DFT results

Task: estimate the DSH result for Zn2PN3 [Cmc21] (-1% biaxial strain in the (001) plane).
Answer: calculated lowest direct band-gap energy E_dir 5.605 eV

Q: What does HSE06 give for CdHgS2 [No. 160] (+0.75% (10-10) biaxial strain)?
A: The average volume per atom is 25.9 Å³ per atom.